Calculated properties

## a-SiO2 slab with 4.1 surface OH per nm², MoO2Cl2 adsorbed on a full inhibitor layer of 1,2,4-triazole (bound by triazole + OH* → C2H2N3* + H2O; 3.4 per nm²), less one molecule per cell,, 1.45 nm² slab cell, gas phase at 10 Pa
transition-state theory on rev-vdW-DF2//r2SCAN+rVV10 results
remark: not checked against measurements; one patch of a glass that a learned potential made; the slab has a lower form; with estimated vibrations
base-10 logarithm of the equilibrium fractional coverage of the intact adsorbate at 400 °C, without reactions: -6.6